First-principles data

HISS predicts that tetragonal Na2InGaS4 in I-4, #82 has a computed band gap of 3.87 eV.
DFT (LDA) gives hexagonal bismuth selenochloride (BiSeCl) in P63mc, #186 a computed band gap of 1.13 eV.
DFT-HSE06 predicts that trigonal NiPtSb2 in P-3m1, #164 has a computed band gap of 0.00 eV.
DFT-HSE06 predicts that triclinic CaMgTl2Br5Cl in P1, #1 has a computed band gap of 4.72 eV.